{"compound": "K2PtO2", "space_group": "I4/mmm, tetragonal", "system": "ion: Cu, by: interstitial, directions: 1", "method": "r2SCAN+rVV10 (on a learned potential's structures, which DFT didn't relax again where its forces were small, with any size correction from that potential's own relaxations)", "remark": "here with no correction for the supercell's size", "migration energy E_m of Cu_i along the easiest route [eV]": 0.63}
{"compound": "Co2(SeO3)F2", "space_group": "Pnma, orthorhombic", "method": "r2SCAN+U", "bulk modulus B_0 [GPa]": 81}
{"compound": "Mn2AlC", "space_group": "P-3m1, trigonal", "method": "r2SCAN", "calculated density [g/cm³]": 5.40, "atomisation energy per atom [eV/atom]": 4.49, "DOS at the Fermi level [per eV per atom]": 0.391}
{"compound": "eta-MgZn2", "method": "r2SCAN", "enthalpy of formation [eV/atom]": -0.2, "measured": "formation enthalpy -32.7 kJ/mol, or -0.113 eV/atom (MgZn2 type (C14), 298 K)"}
{"compound": "NiTc2O8", "space_group": "P-3c1, trigonal", "method": "r2SCAN+U", "remark": "the magnetic order is undecided", "maximum local moment m_max [Bohr magnetons]": 1.70, "net magnetization [T]": 0.13, "E(lowest non-FM order) − E(FM) [meV per magnetic atom]": 0.0}
{"compound": "GeSbSe", "space_group": "C2/m, monoclinic", "method": "r2SCAN+rVV10", "enthalpy of formation [eV/atom]": -0.1}
{"compound": "ordered CoSb1.5As0.5", "space_group": "P-1, triclinic", "method": "r2SCAN", "total magnetic moment per atom [μB per atom]": 0.0}
{"compound": "ThIrGe", "space_group": "P63/mmc", "method": "r2SCAN", "calculated density [g/cm³]": 12.91, "formation energy with respect to competing phases [meV atom⁻¹]": 0, "atomisation energy per atom [eV/atom]": 6.62, "DOS at the Fermi level [per eV per atom]": 0.78}
{"compound": "PdThS3", "space_group": "Pnma, orthorhombic", "method": "r2SCAN+rVV10", "calculated density [g/cm³]": 6.98, "formation energy with respect to competing phases [meV atom⁻¹]": 26, "atomisation energy per atom [eV/atom]": 5.54}
{"compound": "La2Te2O7(331) surface", "space_group": "Fd-3m, cubic", "method": "r2SCAN", "remark": "perhaps lowered by a distortion", "γ_surf [J/m2]": 0.2}
{"compound": "CsRbKSnBS5", "space_group": "P-1", "method": "r2SCAN+rVV10", "enthalpy of formation [eV/atom]": -1.1}
{"compound": "Ta3In2C2(0001) surface", "space_group": "P-3m1, trigonal", "method": "r2SCAN", "γ_surf [J/m2]": 1.1}
{"compound": "GdIn7Se19S", "space_group": "P21", "method": "r2SCAN+rVV10", "enthalpy of formation [eV/atom]": -0.5}
{"compound": "Sr2RhTaO6", "space_group": "P21/c", "method": "r2SCAN", "enthalpy of formation [eV/atom]": -2.8}
{"compound": "Zr3GeO7", "space_group": "C2/c", "method": "r2SCANh", "theoretical bandgap [eV]": 3.4}
{"compound": "Mg6HgH12", "space_group": "R-3, rhombohedral", "method": "r2SCAN", "mean atomic volume [Å³/atom]": 12}
{"compound": "KOH", "space_group": "Cmcm, orthorhombic", "method": "r2SCAN", "enthalpy of formation [eV/atom]": -1.4, "measured": "KOH (P21/m): formation enthalpy -425.85 kJ/mol (298 K)"}
{"compound": "K2Dy4Cu4S9", "space_group": "C2/m", "method": "a fit to the RPA's screening (on r2SCAN's bands)", "reciprocal screening length [Å⁻¹]": 1.28}
{"compound": "DyGaO3", "space_group": "P6_3cm, hexagonal", "method": "r2SCAN", "mean atomic volume [Å³/atom]": 12}
{"compound": "CdGeO3", "space_group": "C2/c, monoclinic", "method": "HSE06", "theoretical bandgap [eV]": 3.3}
{"compound": "BaSrHfNbO6", "space_group": "F-43m, cubic", "method": "r2SCAN", "enthalpy of formation [eV/atom]": -3.3}
{"compound": "HfSiPO2N3", "space_group": "P21/c", "method": "r2SCAN", "mean atomic volume [Å³/atom]": 11}
{"compound": "Co3NiAl2Si4", "space_group": "P3m1", "system": "(11-20) surface, slab: large", "method": "RPBE", "adsorption energy of atomic hydrogen at the GGA-RPBE level [eV]": -0.31, "adsorption energy of atomic nitrogen at the GGA-RPBE level [eV]": 0.09, "RPBE adsorption energy difference E_ads(H) − E_ads(N) [eV]": -0.40}
{"compound": "Hf4Ir2Pd2Sn2SbAs(111) surface", "space_group": "C2, monoclinic", "method": "r2SCAN", "remark": "may be polar", "γ_surf [J/m2]": 1.8}